| Compound | Symmetry | Theory | Result |
|---|---|---|---|
| Ti$_2$IrN | R$\bar{3}$m, #166 | r2SCAN | DOS at the Fermi level (SOC included) 0.71 per eV per atom; E$_{coh}$ with spin-orbit coupling 6.46 eV per atom |
| La$_2$Ag$_2$Zn | C2/m, #12 | r2SCAN | stiffness coefficient c$_{44}$ 14.0 GPa; stiffness coefficient c$_{55}$ 12.2 GPa; stiffness coefficient c$_{66}$ 10.7 GPa; stiffness coefficient c$_{15}$ 0.3 GPa; stiffness coefficient c$_{25}$ 4.9 GPa; stiffness coefficient c$_{35}$ 0.5 GPa |
| Ag6ThBr12 | R-3 | r²SCAN+rVV10 | Ag 4d orbital occupancy per atom 9.8; mean energy of the filled silver 4d states measured from the Fermi level -2.96 eV; Th 6d orbital occupancy per atom 2.1; Th 5f orbital occupancy per atom 0.6; mean energy of the filled thorium 5f states measured from the Fermi level -2.00 eV; Br 4p orbital occupancy per atom 5.4 |
| K$_2$HgF$_5$ | C2/c, #15 | r²SCAN shifted to the HSE06 gap | n(589 nm) at 4° from c 1.39; refractive index n for 589 nm light polarised nearly normal to the b–c plane 1.79; refractive index at 589 nm nearly normal to the ac plane 1.96 |
| Hf$_2$In$_2$C | R$\bar{3}$m, #166 | r2SCAN | cell volume per atom 19.4 Å³/atom |
| TmAgSi | P$\bar{6}$2m, #189 | r2SCAN | density of electronic states at ε$_F$ 0.13 per eV per atom |
| Ba$_6$N$_2$Te$_3$ | R$\bar{3}$c, #167 | r²SCAN+rVV10 | Pugh ratio (K/G) 1.76; longitudinal acoustic velocity 3.39 km/s; v$_t$ 1.93 km/s; average speed of sound 2.14 km/s; Debye temperature T$_D$ 197 K; theoretical minimum κ$_L$ 0.39 W m-1 K-1 |
| RbNbO$_3$ | P4mm, #99 | r2SCAN | minimum Nb–O interatomic distance 1.78 angstrom; minimum Rb–O interatomic distance 2.90 angstrom |
| MgV5O12 | P1 | r²SCAN+U | shear elastic modulus 35.9 GPa; modulus of elasticity in tension 91.7 GPa; Poisson's coefficient ν 0.28; mass density 3.24 g/cm^3; bulk modulus under hydrostatic loading 69.0 GPa; universal anisotropy index A^U 0.33 |
| Fe8Si | I4/mmm | r2SCAN | d ln μ/d ln V of the magnetic moment μ 0.67; bulk modulus under hydrostatic loading 166 GPa |
| RbCuPdF5 | Imma | r²SCAN+U | E$_{hull}$ 14 meV per atom; mass density 4.69 g/cm^3 |
| Ga4SnO8 | C2/m | r2SCAN | stiffness coefficient c$_{11}$ 197 GPa; stiffness coefficient c$_{12}$ 134 GPa; stiffness coefficient c$_{13}$ 115 GPa; stiffness coefficient c$_{22}$ 365 GPa; stiffness coefficient c$_{23}$ 99.0 GPa; stiffness coefficient c$_{33}$ 298 GPa |
| Sr$_2$MgPt$_3$Sb$_4$ | P$\bar{4}$m2, #115 | r2SCAN | optical reflectivity R at 450 nm 36 %; optical reflectivity R at 550 nm 36 %; optical reflectivity R at 633 nm 37 %; optical reflectivity R at 650 nm 38 % |
| Sr$_2$Ca$_7$Mg$_2$ | C2/m, #12 | r2SCAN | Sr 4d PDOS at E$_F$ (states/eV/Sr atom) 1.27; Ca 3d PDOS at E$_F$ (states/eV/Ca atom) 0.83 |
| Sc$_8$Mg | Fmmm, #69 | r2SCAN | Sc 3d PDOS at E$_F$ (states/eV/Sc atom) 0.68 |
| PtCrRhO6 | P-31c | r2SCAN | Pt 5d PDOS at E$_F$ (states/eV/Pt atom) 0.35; Cr 3d PDOS at E$_F$ (states/eV/Cr atom) 1.06; Rh 4d PDOS at E$_F$ (states/eV/Rh atom) 0.83; O 2p PDOS at E$_F$ (states/eV/O atom) 0.41 |